- YbPt (Pnma): r2SCAN elastic constant (C11) 116 GPa, elastic constant (C12) 80.8 GPa, elastic constant (C13) 60.0 GPa, elastic constant (C22) 139 GPa, elastic constant (C23) 89.3 GPa, elastic constant (C33) 150 GPa
- LiEuP4O12 (C2/c): r2SCAN elastic constant (C44) 36.1 GPa, elastic constant (C55) 33.1 GPa, elastic constant (C66) 17.1 GPa, elastic constant (C15) 10.4 GPa, elastic constant (C25) 5.9 GPa, elastic constant (C35) 16.1 GPa
- Ag2AuSbS4 (Pmn21): r2SCAN elastic constant (C44) 10.7 GPa, elastic constant (C55) 2.8 GPa, elastic constant (C66) 6.2 GPa
- BiGaS3 (Ama2): r2SCAN+rVV10 (remark: elastically unstable) elastic constant (C11) 81.4 GPa, elastic constant (C12) 15.8 GPa, elastic constant (C13) 18.2 GPa, elastic constant (C22) 30.6 GPa, elastic constant (C23) 13.9 GPa, elastic constant (C33) 47.4 GPa
- LiBiF6 (R-3): r2SCAN elastic constant (C15) -1.5 GPa
- BiGa2Al(BO3)4 (C2): r2SCAN elastic constant (C11) 258 GPa, elastic constant (C12) 178 GPa, elastic constant (C13) 143 GPa, elastic constant (C22) 378 GPa, elastic constant (C23) 138 GPa, elastic constant (C33) 281 GPa
- spurrite Ca5Si2O8(CO3): r2SCAN elastic constant (C44) 56.8 GPa, elastic constant (C55) 48.4 GPa, elastic constant (C66) 34.4 GPa, elastic constant (C15) 9.3 GPa, elastic constant (C25) -0.9 GPa, elastic constant (C35) -2.2 GPa
- HfNiSi3 (Cmmm): r2SCAN elastic constant (C44) 104 GPa, elastic constant (C55) 78.9 GPa, elastic constant (C66) 108 GPa
- Sr3Fe2IrO9 (P-3m1): r2SCAN+U elastic constant (C11) 271 GPa, elastic constant (C12) 105 GPa, elastic constant (C13) 97.5 GPa, elastic constant (C33) 272 GPa, elastic constant (C44) 72.6 GPa, elastic constant (C14) 8.5 GPa
- Sm3AuO6 (P-1): r2SCAN elastic constant (C44) 54.4 GPa, elastic constant (C55) 76.9 GPa, elastic constant (C66) 55.6 GPa, elastic constant (C14) 6.3 GPa, elastic constant (C15) -10.9 GPa, elastic constant (C16) -6.3 GPa
- K2Pt(NO2)4Cl2 (P21/c): r2SCAN elastic constant (C46) -1.1 GPa
- Y3IrPd2Sn3 (P-62m): r2SCAN elastic constant (C11) 177 GPa, elastic constant (C12) 65.4 GPa, elastic constant (C13) 96.8 GPa, elastic constant (C33) 128 GPa, elastic constant (C44) 54.9 GPa
- K3AsSe3 (P213): r2SCAN+rVV10 elastic constant (C11) 29.6 GPa, elastic constant (C12) 10.4 GPa, elastic constant (C44) 8.4 GPa
- LaYAs2 (R-3m): r2SCAN+rVV10 elastic constant (C11) 139 GPa, elastic constant (C12) 39.0 GPa, elastic constant (C13) 52.4 GPa, elastic constant (C33) 128 GPa, elastic constant (C44) 63.9 GPa, elastic constant (C14) 18.8 GPa
- HfPt6Zn (P4/mmm): r2SCAN elastic constant (C11) 335 GPa, elastic constant (C12) 190 GPa, elastic constant (C13) 198 GPa, elastic constant (C33) 329 GPa, elastic constant (C44) 114 GPa, elastic constant (C66) 108 GPa
- ScCuZn (Amm2): r2SCAN elastic constant (C11) 198 GPa, elastic constant (C12) 58.2 GPa, elastic constant (C13) 63.0 GPa, elastic constant (C22) 183 GPa, elastic constant (C23) 69.0 GPa, elastic constant (C33) 177 GPa